Computed values

| compound | symmetry | functional | volume per atom [Å^3/atom] |
|---|---|---|---|
| monoclinic AgSb2Se3Br | P2_1/m | r2SCAN | 29.0 |
| cubic Ru2MnGe | Fm-3m | r2SCAN | 13.3 |